In2GaAl3As6 (P1), Si substitutional on Al (site 2 of 3), sublattice concentration 1/12; DFT-LDA (remark: doubtful: it includes the strain energy of another functional's geometry); substitution energy E_sub: 1.61 eV